Calculated properties

Calculations on the tetragonal TaNbW2(110) surface [P4/mmm] (4.5 Å film) with r2SCAN yield a surface energy of 3.02 J m⁻². Calculations on the monoclinic Pb4SnSe2Te3(010) surface [Cm] (8.9 Å film) with r2SCAN yield a surface energy of 0.25 J m⁻². Calculations on the tetragonal Ag2CuPS4(100) surface [I-4] (13.8 Å film) with r2SCAN yield a surface energy of 0.42 J m⁻². With HSE06, we obtain for the (10-10) surface of In6N3PAs2 [P31m] (5.8 Å film) (remark: doubtful: it includes the strain energy of another functional's geometry) a surface energy of 0.44 J m⁻².